With AM05, we obtain for Nb2Ta4Si2C7P (P3m1, #156) (long dopant–dopant distance) a density of states within about 0.4 eV of the Fermi level of 0.426 states/eV per atom. Calculations on the magnesium copper oxide Mg7CuO8 (P4/mmm, #123) with DFT (PBEsol) yield a density of states within about 0.4 eV of the Fermi level of 0.138 states/eV per atom. With r2SCAN meta-GGA, we obtain for Ba_Hf in hafnium silicide Hf2Si (I4/mcm, #140) (1/16 substitution) a density of states within about 0.4 eV of the Fermi level of 0.517 states/eV per atom. With rev-vdW-DF2, we obtain for a neutral Al vacancy (site 4 of 5) in La2AgAl7 (P4mm) (40-atom cell) a density of states within about 0.4 eV of the Fermi level of 0.366 states/eV per atom. With HSE06 hybrid DFT, we obtain for a neutral Cd vacancy (site 2 of 2) in Cd3SnS4 (P4/mmm) (32-atom cell) a density of states within about 0.4 eV of the Fermi level of 0.141 states/eV per atom. With r2SCAN meta-GGA, we obtain for Ti substituting for Al (next to 8 Al and 3 Mn) in γ2-Mn5Al8 (R3m) (1 in 16) (remark: doubtful: the cells may be in different spin or electronic states, so their differences needn't come from the stated change) a density of states within about 0.4 eV of the Fermi level of 0.548 states/eV per atom, a spin polarisation near the Fermi level of -25.06 %, a net spin moment of the cell of 20.39 μB and a largest spin moment on one atom of 3.524 μB. Calculations on the calcium magnesium antimonide CaMgSb (I4/mmm, #139) with r2SCAN meta-GGA yield a density of states within about 0.4 eV of the Fermi level of 0.183 states/eV per atom. Calculations on Bi_Hf in cobalt hafnium silicide Co2HfSi2 (I4/mmm, #139) (1/5 substitution) with HSE06 hybrid DFT yield a density of states within about 0.4 eV of the Fermi level of 0.297 states/eV per atom. With DFT (PBEsol), we obtain for the strontium magnesium aluminum silicide SrMgAl3Si (P3m1, #156) a density of states within about 0.4 eV of the Fermi level of 0.364 states/eV per atom. With HSE06 hybrid DFT, we obtain for Nb_Ta (site 2 of 2) in hafnium zirconium tantalum selenide HfZrTa2Se8 (Cm, #8) (1/4 substitution) a density of states within about 0.4 eV of the Fermi level of 0.329 states/eV per atom. Calculations on Si_Ga in CaAg3Ga2 intermetallic (P6/mmm, #191) (1/12 substitution) with r2SCAN meta-GGA yield a density of states within about 0.4 eV of the Fermi level of 0.378 states/eV per atom. Calculations on Ba substituting for La in LaGa2Al2 (I4/mmm) (1 in 9) with HSE06 hybrid DFT yield a density of states within about 0.4 eV of the Fermi level of 0.379 states/eV per atom.